Calculated properties

With AM05, we obtain for a neutral niobium vacancy (VNb) (site 5 of 5) in Nb14TaSb (P4/mmm, no. 123) (32-atom cell, from the pure elements) (remark: doubtful: it includes the strain energy of another functional's geometry) a formation energy of 3.07 eV.

With DFT-r2SCAN, we obtain for the (100) surface of SrAuIn (Pnma) (7.7 Å film) an E_surf of 0.81 J/m^2.

Calculations on RbGeF2Cl (P21/m, no. 11) with PET-MAD-S 1.6 (machine-learned potential) yield a volume per atom of 24.1 Å³/atom.

With MACE-MPA-0 (machine-learned potential), we obtain for Ga3PAs2 (C2, no. 5) a volume per atom of 22.6 Å³/atom.

With PBE0, we obtain for Ag2HgGeTe4 (I-4) a calculated band gap of 1.09 eV.

With DFT-HSE06, we obtain for a SnCu3Pt4(100) slab (I4/mmm, no. 139) (8.0 Å film) (remark: doubtful) a work function Φ of 4.92 eV.

With DFT-HSE06, we obtain for Al3Ta5 (Cmmm, no. 65) a D(E) averaged from about 0.4 eV below to about 0.4 eV above EF of 0.432 states/eV per atom.

Calculations on a neutral strontium vacancy (VSr) in Ag4PdSr (P-6m2, no. 187) (36-atom cell, from the pure elements) with DFT-PBEsol yield a formation energy of 3.39 eV.

Calculations on the (11-20) surface of Hf3ZrBi2P2 (P3m1) (9.5 Å film) with DFT-PBEsol yield a work function Φ of 4.07 eV.

With optB88-vdW, we obtain for a MoHf2Si2(100) slab (P4/mbm, no. 127) (13.2 Å film) (remark: doubtful: it includes the strain energy of another functional's geometry) an E_surf of 2.59 J/m^2.

Calculations on CaSb2F12 (P-1) with r2SCAN+rVV10 yield an electron effective mass of 0.84 mₑ.

With DFT-PBEsol, we obtain for the (11-20) surface plane of Ni3C (nickel carbide) (P6322, no. 182) (11.3 Å film) a work function Φ of 4.67 eV.

Calculations on a (100) film of MnAu3 (about 8 Å thick) with DFT-PBEsol yield a work function Φ of 4.89 eV.

Calculations on SnTi2Ca2O8 (C2/m, no. 12) with rigid-ion Morse (force field) yield a volume per atom of 13.1 Å³/atom.

With PET-OMat-S+D3(BJ) (machine-learned potential), we obtain for a 2D form of Mn2MgO8 (P-3m1, no. 164) (3 layers) a cleavage energy Ecl of 0.21 J/m^2.

With DFT (LDA), we obtain for a Ga5YLa4(101) slab (P4/mmm, no. 123) (3.6 Å film) (remark: doubtful: it includes the strain energy of another functional's geometry) an E_surf of 1.20 J/m^2.

With r2SCAN+rVV10, we obtain for a CoRuSc4(100) slab (I422, no. 97) (9.4 Å film) a work function Φ of 2.65 eV.

Calculations on IrLiRb2H6 (P-3m1, no. 164) with WC (remark: doubtful: it includes the strain energy of another functional's geometry) yield a heat of formation of -0.46 eV/atom.

Calculations on Ga2AgAsSeS (C2221, no. 20) with PET-OMat-S (machine-learned potential) yield a speed of sound (shear waves, polycrystal) of 2.199 km/s and a θD^el of 253.9 K.

With DFT (LDA), we obtain for Sn2NiMg (Cmmm, no. 65) (remark: doubtful: it includes the strain energy of another functional's geometry) a heat of formation of -0.20 eV/atom.

Calculations on an Al4PtSi(10-10) slab (R-3m, no. 166) (4.9 Å film) with N12 yield a calculated band gap of 0.00 eV.

Calculations on NiY6SiGe (P-6, no. 174) with DFT-r2SCAN yield a volume per atom of 25.0 Å³/atom.

With DFT-r2SCAN, we obtain for GaSc3Y4C4O4 (Pm, no. 6) an E_mix (ref. YScCO and YGaCO, both R-3m) of 14.75 meV atom⁻¹.

Calculations on a neutral barium vacancy (VBa) in Pt2BaAs2 (I4/mmm, no. 139) (25-atom cell) with BEEF-vdW yield a D(E) averaged from about 0.4 eV below to about 0.4 eV above EF of 0.403 states/eV per atom.